Task: estimate the r²SCAN result for Al<sub>5</sub>Pt<sub>2</sub>Ir<sub>3</sub> in P4/mmm, no. 123 ((001)-plane biaxial strain: -1%).
Answer: lattice constant a 2.900 Å, cell length c 16.36 Å, crystallographic density D<sub>x</sub> 13.29 g/cm^3, average nearest-neighbor distance ⟨d<sub>NN</sub>⟩ 2.607 Å, shortest center-to-vertex distance in the Pt coordination polyhedron 2.661 Å and longest Pt–X distance (X = first-shell neighbor) 3.392 Å

Task: estimate the PET-OMat-S (machine-learned potential) result for Ga<sub>3</sub>Pd<sub>2</sub> in P6<sub>3</sub>/mmc, no. 194.
Answer: V/N 18 Å³ per atom

Task: estimate the r²SCAN result for TlMg<sub>7</sub> in P-6m2, no. 187.
Answer: B<sub>0</sub> 41 GPa

Task: estimate the HSE result for InBiCl<sub>6</sub> in R-3, no. 148.
Answer: second-order elastic constant C<sub>33</sub> 44.34 GPa, second-order elastic constant C<sub>44</sub> 21.05 GPa, Hill-averaged Poisson ratio 0.213, longitudinal wave speed c<sub>L</sub> in a polycrystal 3.106 km s⁻¹, shear sound speed (polycrystalline) 1.877 km s⁻¹ and θ<sub>D</sub> from elastic constants 204.2 K